Calculations on neutral V_{Ir} (next to 12 Ir) in cubic Ir7Zr in Fm-3m (32-atom supercell, Ir-rich conditions) with mBEEF (remark: doubtful: it includes the strain energy of another functional's geometry) yield an E_form of 2.87 eV.
Calculations on neutral Sb_{Al} (site 3 of 6) in monoclinic Al6AsSb5 in Cm (48-atom simulation cell, with respect to the elemental phases) with DFT-r2SCAN yield an E_form of 2.09 eV.
With SOGGA11, we obtain for neutral V_{Ge} (site 3 of 3) in monoclinic SnGe5Te6 in Pm (24-atom simulation cell, with respect to the elemental phases) (remark: doubtful: it includes the strain energy of another functional's geometry) an E_form of 0.75 eV.
With MACE-MPA-0 (machine-learned potential), we obtain for a neutral Si vacancy (next to 4 Si, 4 Ta and 4 Ti) in TaTi2Si3 in P2/m (36-atom cell, from the pure elements) an E_form of 1.64 eV.
Calculations on neutral V_{Ag} in rhombohedral GaAgPd2Sc4 in R-3m (32-atom simulation cell, with respect to the elemental phases) with DFT-r2SCAN yield an E_form of 0.91 eV.
With DFT-PBEsol, we obtain for neutral O_{i} in rhombohedral AlInO2 in R-3m (28-atom simulation cell, with respect to the elemental phases) an E_form of -0.28 eV.
With DFT-r2SCAN, we obtain for neutral V_{Al} in cubic AlCoTaLi in F-43m (32-atom simulation cell, with respect to the elemental phases) an E_form of 4.93 eV.
With DFT-r2SCAN, we obtain for neutral V_{La} in hexagonal PtLaAs in P63/mmc (24-atom simulation cell, with respect to the elemental phases) an E_form of 5.01 eV.
Calculations on a neutral P vacancy (site 1 of 2) in Al5P3As2 in C2 (30-atom cell, from the pure elements) with DFT-PBEsol yield an E_form of 4.17 eV.
With DFT-r2SCAN, we obtain for neutral Li_{i} in trigonal CaH2O2 in P-3m1 (70-atom simulation cell, with respect to the elemental phases) an E_form of 1.14 eV.
Calculations on a neutral Te vacancy (next to 4 Bi and 2 In) in InBi3Te4 in I4/mmm (40-atom cell, from the pure elements) with DFT-HSE06 (remark: doubtful: it includes the strain energy of another functional's geometry) yield an E_form of 0.00 eV.
Calculations on neutral V_{Pt} (next to 8 Al and 2 Cu) in tetragonal Al8CuPt2Ru in P422 (24-atom simulation cell, with respect to the elemental phases) with LAK (remark: doubtful: it includes the strain energy of another functional's geometry) yield an E_form of 2.77 eV.
With r2SCAN+SOC, we obtain for neutral V_{Te} (site 2 of 5) in monoclinic Zn8SeTe7 in Cm (32-atom simulation cell, with respect to the elemental phases) (remark: doubtful: it includes the strain energy of another functional's geometry) an E_form of 3.29 eV.
Calculations on a neutral La vacancy in Sr3LaPd4 in P4/mmm (32-atom cell, from the pure elements) with DFT-PBEsol (remark: doubtful) yield an E_form of 2.90 eV.
With SevenNet-l3i5 (machine-learned potential), we obtain for neutral Sn_{i} in cubic Sn2Ni in Fm-3m (24-atom supercell, Sn-rich conditions) an E_form of 2.69 eV.
Calculations on neutral V_{Al} (site 4 of 7) in rhombohedral Al7P2As3Sb2 in R3m (56-atom simulation cell, with respect to the elemental phases) with DFT-PBEsol (remark: doubtful) yield an E_form of 3.64 eV.
With DFT-PBEsol, we obtain for neutral V_{Sb} (site 2 of 2) in hexagonal BaSb in P-62m (36-atom supercell, Ba-rich conditions) (remark: doubtful) an E_form of -0.63 eV.
With PET-OMAD-S (machine-learned potential), we obtain for neutral Cu_{Ru} in tetragonal CuRu2O6 in P42/mnm (36-atom simulation cell, with respect to the elemental phases) an E_form of 2.54 eV.
With MACE-MPA-0+D3(BJ) (machine-learned potential), we obtain for neutral V_{Se} (next to 2 Al and 1 P) in monoclinic AlPSe3 in C2/m (30-atom simulation cell, with respect to the elemental phases) an E_form of 1.49 eV.
Calculations on a neutral Se vacancy (site 1 of 2) in WMo3Se2Te6 in Cm (24-atom cell, from the pure elements) with rVV10 yield an E_form of 3.25 eV.
With PET-OMAD-S (machine-learned potential), we obtain for neutral V_{Te} (5-fold site) in monoclinic Sc4SbTe4 in C2/m (27-atom simulation cell, with respect to the elemental phases) an E_form of 3.58 eV.
With PET-OMAD-S (machine-learned potential), we obtain for a neutral P-on-Ga antisite (site 2 of 4) in Ga4NP3 in P3m1 (32-atom cell, from the pure elements) an E_form of 0.95 eV.
Calculations on a neutral H interstitial in Sc4Pd2AgIn in R-3m (32-atom cell, from the pure elements) with MACE-MPA-0 (machine-learned potential) yield an E_form of -0.30 eV.
Calculations on a neutral Ge vacancy (next to 1 C) in Ge2Si2C in Cm (50-atom cell, from the pure elements) with mBEEF (remark: doubtful: it includes the strain energy of another functional's geometry) yield an E_form of 2.80 eV.
With DFT-HSE06, we obtain for neutral V_{Bi} in rhombohedral BiCu2KCl6 in R-3 (40-atom simulation cell, with respect to the elemental phases) (remark: doubtful: it includes the strain energy of another functional's geometry) an E_form of 3.04 eV.
With DFT-HSE06, we obtain for neutral V_{Ag} in tetragonal AlAgAu2 in P4/mmm (32-atom simulation cell, with respect to the elemental phases) (remark: doubtful: it includes the strain energy of another functional's geometry) an E_form of 0.78 eV.
With rVV10, we obtain for neutral V_{Nb} (site 2 of 2) in α-niobium(IV) oxide in I41/a (48-atom supercell, Nb-rich conditions) (remark: doubtful: it includes the strain energy of another functional's geometry) an E_form of 2.94 eV.
Calculations on neutral V_{Al} (site 2 of 2) in trigonal AlIn2N3 in P3m1 (36-atom simulation cell, with respect to the elemental phases) with DFT-r2SCAN yield an E_form of 7.86 eV.
With r2SCAN+SOC, we obtain for neutral V_{Zn} (site 1 of 2) in rhombohedral Zn2SrBa in R3m (28-atom simulation cell, with respect to the elemental phases) (remark: doubtful: it includes the strain energy of another functional's geometry) an E_form of 0.90 eV.
Calculations on neutral Ni_{Al} in trigonal AlNiRu2Ti2 in P3m1 (36-atom simulation cell, with respect to the elemental phases) with DFT-HSE06 (remark: doubtful: it includes the strain energy of another functional's geometry) yield an E_form of 1.38 eV.
Calculations on a neutral O vacancy (site 2 of 3) in SrIrZnO5 in C2/c (32-atom cell, from the pure elements) with r2SCAN+D3(BJ) (remark: doubtful: it includes the strain energy of another functional's geometry) yield an E_form of 2.75 eV.
Calculations on neutral V_{P} (site 1 of 3) in rhombohedral Ga8P5Sb3 in R3 (32-atom simulation cell, with respect to the elemental phases) with r2SCAN+SOC (remark: doubtful: it includes the strain energy of another functional's geometry) yield an E_form of 1.64 eV.